[transition-state theory on r2SCAN+rVV10] porous organosilicate glass (SiCOH) with two methyl groups to three Si (modelled as Si27C18O45H54), reaction Si-O + HBr → Si-Br + H-O of one molecule with one Si-O bond, at one 1.62 Å bond picked as typical, with the attacked Si bonded to 4 O, and the leaving O to 2 Si at an angle of 141° to the bond (remark: not checked against measurements; the glass is a bond-switching model; rough, as the saddle's unstable mode wasn't resolved; no tunnelling or back reaction): log10 prefactor (s⁻¹, incl. ZPE term, 25 °C) = 10.5, log10 of the rate constant in s⁻¹ from the pre-reaction complex at 400 °C = -0.2, log10(r/s⁻¹) for the per-bond rate r at 400 °C and an equilibrium gas pressure of 1 bar = -4.9, log10 prefactor (s⁻¹, incl. ZPE term, 400 °C) = 11.2, log10 of the rate constant in s⁻¹ from the pre-reaction complex at 900 °C = 4.9, log10(r/s⁻¹) for the per-bond rate r at 900 °C and an equilibrium gas pressure of 1 bar = -0.6
[transition-state theory on r2SCAN+rVV10] a-SiC:H with 42 at.% H (modeled as Si40C44H60), reaction Si-H + NH3 → Si-NH2 + H2 of one molecule with one Si-H bond, single site chosen for low TS energy, bond length: 1.5 Å, attacked Si coordination: 1 H + 3 C, leaving H coordination: 1 Si (remark: not checked against measurements; the glass is a bond-switching model; other bonds change too; rough, as the saddle's unstable mode wasn't resolved; no tunnelling or back reaction): log10 prefactor (s⁻¹, incl. ZPE term, 25 °C) = 11.0, log10 of the rate constant in s⁻¹ from the pre-reaction complex at 400 °C = -2.5, log10(r/s⁻¹) for the per-bond rate r at 400 °C and an equilibrium gas pressure of 1 bar = -7.3, log10 prefactor (s⁻¹, incl. ZPE term, 400 °C) = 10.9, log10 of the rate constant in s⁻¹ from the pre-reaction complex at 900 °C = 3.2, log10(r/s⁻¹) for the per-bond rate r at 900 °C and an equilibrium gas pressure of 1 bar = -2.1
[transition-state theory on r2SCAN+rVV10] hydrogenated amorphous silicon carbonitride (SiCN:H) with 39% H (modelled as Si36N22C28H54), reaction Si-C + HF → Si-F + H-C of one molecule with one Si-C bond, at one 1.89 Å bond picked as typical, with the attacked Si bonded to 3 N and 1 C, and the leaving C to 2 H and 2 Si at angles of 107°, 110° and 115° to the bond (remark: not checked against measurements; the glass is a bond-switching model; no tunnelling or back reaction): log10 prefactor (s⁻¹, incl. ZPE term, 25 °C) = 14.1, log10 of the rate constant in s⁻¹ from the pre-reaction complex at 400 °C = -2.4, log10(r/s⁻¹) for the per-bond rate r at 400 °C and an equilibrium gas pressure of 1 bar = -6.9, log10 prefactor (s⁻¹, incl. ZPE term, 400 °C) = 13.3, log10 of the rate constant in s⁻¹ from the pre-reaction complex at 900 °C = 4.1, log10(r/s⁻¹) for the per-bond rate r at 900 °C and an equilibrium gas pressure of 1 bar = -1.4